Computed values

compound  symmetry  theory  n-type doping limit below the G0W0 CBM [eV]
trigonal indium sulfide  P-3m1  r2SCAN+rVV10 for the defects, against the other code's G0W0 band edges  -0.40